DFT results

We ran BEEF-vdW on interstitial hydrogen in tetragonal Tb2MgPd2 [P4/mbm] (remark: 4f moments left out) and found that its H–host binding energy for a single guest atom is 0.37 eV, its partial atomic volume of a single added H atom is -1.1 Å^3 and its M_tot(host cell + one H atom) − M_tot(host cell) is 0.00 Bohr magnetons. We ran DFT-r2SCAN on interstitial hydrogen in tetragonal CaZn11 [I41/amd] and found that its H–host binding energy for a single guest atom is -0.65 eV, its partial atomic volume of a single added H atom is 4.6 Å^3 and its M_tot(host cell + one H atom) − M_tot(host cell) is 0.00 Bohr magnetons. When interstitial hydrogen in cubic In4As3P [P-43m] is calculated with r²SCAN+rVV10 (remark: may include the filling of a band), the H–host binding energy for a single guest atom is -1.48 eV. When interstitial hydrogen in rhombohedral SrCu2Ga [R-3m] is calculated with DFT-r2SCAN, the H–host binding energy for a single guest atom is 0.41 eV, the partial atomic volume of a single added H atom is 1.9 Å^3 and the M_tot(host cell + one H atom) − M_tot(host cell) is 0.00 Bohr magnetons. We ran DFT (LDA) on interstitial hydrogen in rhombohedral Y5Zr3N8 [R-3m] and found that its H–host binding energy for a single guest atom is -0.68 eV, its partial atomic volume of a single added H atom is 3.1 Å^3 and its M_tot(host cell + one H atom) − M_tot(host cell) is 0.00 Bohr magnetons. We ran DFT-r2SCAN on interstitial H in PdAs2O6 [P-31m] and found that its H–host binding energy for a single guest atom is -0.39 eV, its partial atomic volume of a single added H atom is 8.9 Å^3 and its M_tot(host cell + one H atom) − M_tot(host cell) is 0.44 Bohr magnetons. We ran DFT-r2SCAN on interstitial hydrogen in orthorhombic Pd3Tl2P [Cmcm] and found that its H–host binding energy for a single guest atom is -0.55 eV, its partial atomic volume of a single added H atom is 7.5 Å^3 and its M_tot(host cell + one H atom) − M_tot(host cell) is 0.00 Bohr magnetons. When interstitial hydrogen in orthorhombic LaAuO3 [Pbcm] is calculated with DFT-r2SCAN, the H–host binding energy for a single guest atom is -0.43 eV, the partial atomic volume of a single added H atom is 3.6 Å^3 and the M_tot(host cell + one H atom) − M_tot(host cell) is 1 Bohr magnetons. When interstitial hydrogen in triclinic Ge5Si11 [P1] is calculated with DFT-r2SCAN (remark: may include the filling of a band), the H–host binding energy for a single guest atom is -1.69 eV. When interstitial H in Pd5Si2 [C2/c] is calculated with DFT-r2SCAN, the H–host binding energy for a single guest atom is -0.24 eV, the partial atomic volume of a single added H atom is 2.2 Å^3 and the M_tot(host cell + one H atom) − M_tot(host cell) is 0.00 Bohr magnetons. When interstitial H in Ca3Pd4Bi8 [Pbam] is calculated with r²SCAN+rVV10, the H–host binding energy for a single guest atom is -0.31 eV, the partial atomic volume of a single added H atom is 6.6 Å^3 and the M_tot(host cell + one H atom) − M_tot(host cell) is 0.00 Bohr magnetons. When interstitial hydrogen in rhombohedral FeGa [R-3m] is calculated with DFT-r2SCAN, the H–host binding energy for a single guest atom is -0.58 eV, the partial atomic volume of a single added H atom is 2.1 Å^3, the M_tot(host cell + one H atom) − M_tot(host cell) is -0.84 Bohr magnetons and the drop in the cell's total magnetization with one H atom added is 0.84 Bohr magnetons. We ran r²SCAN+U on interstitial hydrogen in triclinic HoY3Fe4Ge8O28 [P1] (remark: 4f moments left out) and found that its H–host binding energy for a single guest atom is 0.25 eV, its partial atomic volume of a single added H atom is 10.4 Å^3 and its M_tot(host cell + one H atom) − M_tot(host cell) is 1 Bohr magnetons. When interstitial hydrogen in rhombohedral Pd5Pt3 [R-3m] is calculated with DFT-r2SCAN, the H–host binding energy for a single guest atom is -0.04 eV, the partial atomic volume of a single added H atom is 3.1 Å^3 and the M_tot(host cell + one H atom) − M_tot(host cell) is -1.07 Bohr magnetons. When interstitial hydrogen in monoclinic Lu2PtSi2 [C2/m] is calculated with DFT-r2SCAN, the H–host binding energy for a single guest atom is 0.67 eV, the partial atomic volume of a single added H atom is 0.0 Å^3 and the M_tot(host cell + one H atom) − M_tot(host cell) is -0.80 Bohr magnetons. When interstitial hydrogen in tetragonal HfZr4N5 [I4/m] is calculated with DFT-r2SCAN, the H–host binding energy for a single guest atom is -1.29 eV, the partial atomic volume of a single added H atom is 3.0 Å^3 and the M_tot(host cell + one H atom) − M_tot(host cell) is 0.00 Bohr magnetons. We ran DFT-r2SCAN on interstitial hydrogen in tetragonal Pb2ZrTiO6 [P4mm] (remark: may include the filling of a band) and found that its H–host binding energy for a single guest atom is -1.31 eV. We ran DFT-r2SCAN on interstitial hydrogen in orthorhombic SrNbO3 [Pnma] and found that its H–host binding energy for a single guest atom is -1.03 eV, its partial atomic volume of a single added H atom is 2.1 Å^3 and its M_tot(host cell + one H atom) − M_tot(host cell) is 0.20 Bohr magnetons. When interstitial hydrogen in tetragonal SrLa4Pt4 [I4/m] is calculated with DFT-r2SCAN (remark: in a cell of 9 atoms), the H–host binding energy for a single guest atom is 0.51 eV and the partial atomic volume of a single added H atom is -10.9 Å^3. We ran DFT-r2SCAN on interstitial hydrogen in rhombohedral CuGe64 [R-3m] and found that its H–host binding energy for a single guest atom is -0.66 eV, its partial atomic volume of a single added H atom is -3.0 Å^3 and its M_tot(host cell + one H atom) − M_tot(host cell) is 0.00 Bohr magnetons. When interstitial hydrogen in hexagonal ZrOsP [P-62m] is calculated with DFT-r2SCAN (remark: in a cell of 18 atoms), the H–host binding energy for a single guest atom is -0.22 eV and the partial atomic volume of a single added H atom is 5.3 Å^3. We ran r²SCAN+rVV10 on interstitial hydrogen in orthorhombic Sc4Bi3Te [Cmmm] and found that its H–host binding energy for a single guest atom is -0.65 eV, its partial atomic volume of a single added H atom is 5.9 Å^3 and its M_tot(host cell + one H atom) − M_tot(host cell) is 0.00 Bohr magnetons. When interstitial hydrogen in trigonal Sc2C [P-3m1] is calculated with DFT-r2SCAN, the H–host binding energy for a single guest atom is 1.04 eV, the partial atomic volume of a single added H atom is 0.0 Å^3 and the M_tot(host cell + one H atom) − M_tot(host cell) is 1.05 Bohr magnetons. We ran DFT-r2SCAN on interstitial hydrogen in hexagonal Ru7B3 [P63mc] and found that its H–host binding energy for a single guest atom is -0.29 eV, its partial atomic volume of a single added H atom is 2.1 Å^3 and its M_tot(host cell + one H atom) − M_tot(host cell) is 0.00 Bohr magnetons.